DFT results

HSE06+D3(BJ) run on C4H10N2O4 in Pccn, +1% biaxial strain in the (010) plane finished: computed smallest direct gap = 7.008 eV
r²SCAN run on MnAgIn2Te4 in I-42m, (001) biaxial strain, ε = +1.5% finished: magnetization M = 0.53 μ_B/atom